DFT results

The reaction Ru(dmpd)2 → C14H21Ru* + H* (by C-H scission; Ru(dmpd)2 = bis(2,4-dimethylpentadienyl)ruthenium) at a full inhibitor layer of bis(dimethylamino)dimethylsilane (bound by SiMe2(NMe2)2 → SiC6H17N2* + ½ H2; 1.9 per nm²) on bare ruthenium(0001) (1.57 nm² cell) was studied in r2SCAN+rVV10 (remark: the inhibitors move aside, over an unknown barrier), where its Bader charge of the reacting C atom at the transition state equals -0.09 e and its Bader charge of the reacting H atom at the transition state equals -0.14 e.